DFT results

We ran GGA-PBEsol on a Zn substitutional on In (Zn(In)) (site 2 of 2) in Al2 As5 Ga1 In2 (Cm) (1 in 6) and found that its lattice constant a is 7.083 Å, its lattice constant b is 4.094 Å, its lattice constant c is 16.97 Å, its mean distance from the doped site to its 4 nearest neighbours is 2.424 Å and its change in volume per atom is -1.976 %.